Calculated properties

La2Pd4AgZn3 [P-4m2] was studied in r²SCAN, where its Pd–Zn nearest-neighbor distance equals 2.50 Å, its Pd–Ag nearest-neighbor distance equals 2.70 Å and its La–Pd nearest-neighbor distance equals 3.17 Å.